La2Al3In in Pmm2, orthorhombic, Ge incorporated on the Al sublattice (Ge_{Al}) (next to 3 Al), 1 in every 12 substituted; PBE+D3(BJ) (remark: doubtful: it includes the strain energy of another functional's geometry); substitutional energy: -0.48 eV
GeSi2N4 in P21/m, monoclinic, C incorporated on the N sublattice (C_{N}) (site 4 of 4), 1 in every 16 substituted; DFT (LDA); lattice parameter along the a axis: 7.747 Å; b lattice parameter: 2.969 Å; lattice parameter c: 7.763 Å; doped-site bond distance d_avg, averaged over the 3 nearest neighbours: 1.801 Å; volumetric strain based on volume per atom: 1.309 %
Sb4Te3Se3 in P1, triclinic, neutral Sb vacancy defect (Vac_{Sb}) (site 3 of 4), 30-atom simulation cell; DFT (r2SCAN); calculated largest spacing between adjacent energy levels near the Fermi level: 0.309 eV; calculated electronic gap between occupied and empty levels: 0.000 eV [observed: undoped Sb2Se1.5Te1.5 (alloy): optical gap = 0.09 eV (optical properties)]
GaAlO3 in Cm, N substituting for O (next to 3 Ga), 8.33% N; PBE0@PBE; calculated electronic gap between occupied and empty levels: 3.542 eV; M_tot per cell: 1 μ_B; maximum local spin moment: 0.293 μ_B
MgZnO2 in R-3m, rhombohedral, neutral Mg antisite on the Zn site (Mg_{Zn}), 32-atom simulation cell; DFT-PBE; mean outward relaxation of the nearest neighbours around the defect: -0.027 Å; maximum host-atom displacement: 0.030 Å
NbWSe2Te2 in P-6m2, hexagonal, Sb incorporated on the Te sublattice (Sb_{Te}), x_Sb = 25%; r2SCAN+D3(BJ); electronic density of states near the Fermi level (within about 0.4 eV): 0.387 states/eV per atom
(11-20) In2AlP2As surface in P3m1, trigonal, 6.2 Å thick film; SevenNet-0 (machine-learned potential); surface energy σ: 0.56 J/m²
(001) γ-LiAlO2 surface, 9.4 Å thick film; HSE06@PBE; calculated min. direct gap: 5.471 eV
(11-20) CdZnS2 surface in P3m1, trigonal, 7.9 Å thick film; DFT-PBEsol; ionization potential: 6.14 eV
(110) zinc-blende AlAs surface in F-43m, cubic, 8.1 Å thick film; PBE0@PBE; ionization potential: 6.14 eV [observed: AlAs (F-43m): ionisation energy = 6 eV]
In3GaN4 in Pm, monoclinic, neutral Ga vacancy defect (Vac_{Ga}), 32-atom simulation cell; PBEsol+D3(BJ); M_tot per cell: 3 μ_B; maximum local spin moment: 0.434 μ_B
HfSn3O8 in P2/m, monoclinic; DFT (LDA); calculated largest spacing between adjacent energy levels near the Fermi level: 1.297 eV; calculated electronic gap between occupied and empty levels: 1.297 eV